Computed values

Ru2Al3 (I4/mmm), Cu_Ru defect by DFT-PBEsol (remark: not checked against measurements) => formation energy relative to the most stable Cu site in the extreme Ru-rich limit, where a native defect has zero formation energy 1.68 eV, formation energy relative to the most stable Cu site in the extreme Al-rich limit, where a native defect has zero formation energy 0.00 eV, E_f − E_f,min for Cu sites at mid-range chemical potentials 0.00 eV
Mo3Si (Pm-3n), Cu on Mo's site by DFT (r2SCAN) (remark: not checked against measurements) => formation energy relative to the most stable Cu site in the extreme Mo-rich limit, where a native defect has zero formation energy 2.94 eV, formation energy relative to the most stable Cu site in the extreme Si-rich limit, where a native defect has zero formation energy 0.00 eV, E_f − E_f,min for Cu sites at mid-range chemical potentials 1.00 eV
Ni2Si (Pnma), Cu on Si's site by DFT (r2SCAN) (remark: not checked against measurements) => formation energy relative to the most stable Cu site in the extreme Ni-rich limit, where a native defect has zero formation energy 0.00 eV, formation energy relative to the most stable Cu site in the extreme Si-rich limit, where a native defect has zero formation energy 2.35 eV, E_f − E_f,min for Cu sites at mid-range chemical potentials 0.67 eV
NbSi2 (niobium disilicide) (P6_222), Cu_Nb defect by DFT (r2SCAN) (remark: not checked against measurements) => formation energy relative to the most stable Cu site in the extreme Nb-rich limit, where a native defect has zero formation energy 4.38 eV, formation energy relative to the most stable Cu site in the extreme Si-rich limit, where a native defect has zero formation energy 0.00 eV, E_f − E_f,min for Cu sites at mid-range chemical potentials 0.98 eV